Simulation summary

transition-state theory with Eckart tunneling on CCSD(T)//ωB97X-D3(BJ) run on gas-phase reaction HF + cyclo[OSiH2OSiH2OSiH2] → HOSiH2OSiH2OSiH2F, second reactant: a molecular model of a siloxane ring of three Si; surface modeled: silica (remark: not checked against measurements) finished: log10 of the rate constant in cm³ molecule⁻¹ s⁻¹ (100 °C, high-pressure limit) = -23.3, log10 of the rate constant in cm³ molecule⁻¹ s⁻¹ (200 °C, high-pressure limit) = -21.0, log10 of the rate constant in cm³ molecule⁻¹ s⁻¹ (300 °C, high-pressure limit) = -19.5, log10 of the rate constant in cm³ molecule⁻¹ s⁻¹ (400 °C, high-pressure limit) = -18.4
transition-state theory with Eckart tunneling on PBE0-D3(BJ)//ωB97X-D3(BJ) run on gas-phase reaction NH3 + Si(OCH3)(OSiH3)3 → Si(OH)(OSiH3)3 + CH3NH2, second reactant: a molecular model of a methoxy group; surface modeled: silica (remark: not checked against measurements) finished: log10 of the rate constant in cm³ molecule⁻¹ s⁻¹ (100 °C, high-pressure limit) = -54.3, log10 of the rate constant in cm³ molecule⁻¹ s⁻¹ (200 °C, high-pressure limit) = -45.7, log10 of the rate constant in cm³ molecule⁻¹ s⁻¹ (300 °C, high-pressure limit) = -40.1, log10 of the rate constant in cm³ molecule⁻¹ s⁻¹ (400 °C, high-pressure limit) = -36.1
transition-state theory with Eckart tunneling on r2SCAN-D4//ωB97X-D3(BJ) run on gas-phase reaction Si(CH3)3(N(CH3)2) + Si(OH)(OSiH3)3 → Si(CH3)3(OSi(OSiH3)3) + HN(CH3)2, second reactant: a molecular model of a lone silanol; surface modeled: silica (remark: not checked against measurements) finished: log10 of the rate constant in cm³ molecule⁻¹ s⁻¹ (100 °C, high-pressure limit) = -21.3, log10 of the rate constant in cm³ molecule⁻¹ s⁻¹ (200 °C, high-pressure limit) = -20.7, log10 of the rate constant in cm³ molecule⁻¹ s⁻¹ (300 °C, high-pressure limit) = -20.3, log10 of the rate constant in cm³ molecule⁻¹ s⁻¹ (400 °C, high-pressure limit) = -19.9
transition-state theory with Eckart tunneling on CCSD(T)//ωB97X-D3(BJ) run on gas-phase reaction HCl + cyclo[CH2SiH2CH2SiH2] → CH3SiH2CH2SiH2Cl, second reactant: a molecular model of a carbosilane ring of two Si; surface modeled: a low-k organosilicate (remark: not checked against measurements) finished: log10 of the rate constant in cm³ molecule⁻¹ s⁻¹ (100 °C, high-pressure limit) = -30.2, log10 of the rate constant in cm³ molecule⁻¹ s⁻¹ (200 °C, high-pressure limit) = -26.5, log10 of the rate constant in cm³ molecule⁻¹ s⁻¹ (300 °C, high-pressure limit) = -24.0, log10 of the rate constant in cm³ molecule⁻¹ s⁻¹ (400 °C, high-pressure limit) = -22.3
transition-state theory with Eckart tunneling on PBE0-D3(BJ)//ωB97X-D3(BJ) run on vapor-phase ligand metathesis of IrF6 with AlCl3 giving IrClF5 and AlCl2F (remark: not checked against measurements; the pair may be trapped as a complex; strong spin-orbit coupling is left out) finished: log10 of the rate constant in cm³ molecule⁻¹ s⁻¹ (100 °C, high-pressure limit) = -19.8, log10 of the rate constant in cm³ molecule⁻¹ s⁻¹ (200 °C, high-pressure limit) = -18.5, log10 of the rate constant in cm³ molecule⁻¹ s⁻¹ (300 °C, high-pressure limit) = -17.6, log10 of the rate constant in cm³ molecule⁻¹ s⁻¹ (400 °C, high-pressure limit) = -16.9
transition-state theory with Eckart tunneling on r2SCAN-D4//ωB97X-D3(BJ) run on the gas-phase abstraction Ru(C2H5)Cp(CO)2 + NH2 → Ru(C2H4)Cp(CO)2 + NH3 (remark: not checked against measurements) finished: log10 of the rate constant in cm³ molecule⁻¹ s⁻¹ (100 °C, high-pressure limit) = -13.5, log10 of the rate constant in cm³ molecule⁻¹ s⁻¹ (200 °C, high-pressure limit) = -13.5, log10 of the rate constant in cm³ molecule⁻¹ s⁻¹ (300 °C, high-pressure limit) = -13.4, log10 of the rate constant in cm³ molecule⁻¹ s⁻¹ (400 °C, high-pressure limit) = -13.4
transition-state theory with Eckart tunneling on r2SCAN-D4//ωB97X-D3(BJ) run on reaction of SiF4 with HCOOH to form SiF3OCHO and HF in the gas phase (remark: the same calculation in ωB97M-V missed its lab check on rates) finished: log10 of the rate constant in cm³ molecule⁻¹ s⁻¹ (100 °C, high-pressure limit) = -19.9, log10 of the rate constant in cm³ molecule⁻¹ s⁻¹ (200 °C, high-pressure limit) = -18.7, log10 of the rate constant in cm³ molecule⁻¹ s⁻¹ (300 °C, high-pressure limit) = -17.9, log10 of the rate constant in cm³ molecule⁻¹ s⁻¹ (400 °C, high-pressure limit) = -17.4
transition-state theory with Eckart tunneling on PW6B95-D3(BJ)//ωB97X-D3(BJ) run on the gas-phase reaction Si(CH3)3(OCH3) + Si(NH2)(OSiH3)3 → Si(CH3)3(NHSi(OSiH3)3) + CH3OH, second reactant: a molecular model of an amino group on oxide; surface modeled: silicon oxynitride (remark: not checked against measurements) finished: log10 of the rate constant in cm³ molecule⁻¹ s⁻¹ (100 °C, high-pressure limit) = -37.2, log10 of the rate constant in cm³ molecule⁻¹ s⁻¹ (200 °C, high-pressure limit) = -33.3, log10 of the rate constant in cm³ molecule⁻¹ s⁻¹ (300 °C, high-pressure limit) = -30.7, log10 of the rate constant in cm³ molecule⁻¹ s⁻¹ (400 °C, high-pressure limit) = -28.8
transition-state theory with Eckart tunneling on ωB97M-V//ωB97X-D3(BJ) run on gas-phase reaction Ru(cyclo[CHCHCHCHN])(EtCp) + Si(OH)(NH2)3 → Ru(cyclo[CHCHCHCHN])(OSi(NH2)3) + EtCpH, second reactant: a molecular model of a silanol on nitride; surface modeled: silicon nitride; EtCpH: 1-ethylcyclopentadiene (remark: not checked against measurements; another of the model's groups binds in the highest saddle, which may lie too low; part of the path wasn't followed, so the barrier may be higher) finished: log10 of the rate constant in cm³ molecule⁻¹ s⁻¹ (100 °C, high-pressure limit) = -40.8, log10 of the rate constant in cm³ molecule⁻¹ s⁻¹ (200 °C, high-pressure limit) = -35.8, log10 of the rate constant in cm³ molecule⁻¹ s⁻¹ (300 °C, high-pressure limit) = -32.5, log10 of the rate constant in cm³ molecule⁻¹ s⁻¹ (400 °C, high-pressure limit) = -30.2
transition-state theory with Eckart tunneling on PW6B95-D3(BJ)//ωB97X-D3(BJ) run on gas-phase reaction WCl5 + Si(OH)(NH2)3 → W(OSi(NH2)3)Cl4 + HCl, second reactant: a molecular model of a silanol on nitride; surface modeled: silicon nitride (remark: not checked against measurements; overstated, as the saddle lies below the reactants; strong spin-orbit coupling is left out) finished: log10 of the rate constant in cm³ molecule⁻¹ s⁻¹ (100 °C, high-pressure limit) = -12.2, log10 of the rate constant in cm³ molecule⁻¹ s⁻¹ (200 °C, high-pressure limit) = -12.8, log10 of the rate constant in cm³ molecule⁻¹ s⁻¹ (300 °C, high-pressure limit) = -13.2, log10 of the rate constant in cm³ molecule⁻¹ s⁻¹ (400 °C, high-pressure limit) = -13.5
transition-state theory with Eckart tunneling on PBE0-D3(BJ)//ωB97X-D3(BJ) run on vapor-phase ligand metathesis of Co(CH2CHCH2)(CO)3 with BH3 giving CoH(CO)3 and BH2CH2CHCH2 (remark: not checked against measurements) finished: log10 of the rate constant in cm³ molecule⁻¹ s⁻¹ (100 °C, high-pressure limit) = -19.9, log10 of the rate constant in cm³ molecule⁻¹ s⁻¹ (200 °C, high-pressure limit) = -18.5, log10 of the rate constant in cm³ molecule⁻¹ s⁻¹ (300 °C, high-pressure limit) = -17.6, log10 of the rate constant in cm³ molecule⁻¹ s⁻¹ (400 °C, high-pressure limit) = -16.9
transition-state theory with Eckart tunneling on r2SCAN-D4//ωB97X-D3(BJ) run on abstraction WF6(g) + SiH3(g) → WF5(g) + SiH3F(g) (remark: not checked against measurements; strong spin-orbit coupling is left out) finished: log10 of the rate constant in cm³ molecule⁻¹ s⁻¹ (100 °C, high-pressure limit) = -15.7, log10 of the rate constant in cm³ molecule⁻¹ s⁻¹ (200 °C, high-pressure limit) = -15.1, log10 of the rate constant in cm³ molecule⁻¹ s⁻¹ (300 °C, high-pressure limit) = -14.6, log10 of the rate constant in cm³ molecule⁻¹ s⁻¹ (400 °C, high-pressure limit) = -14.2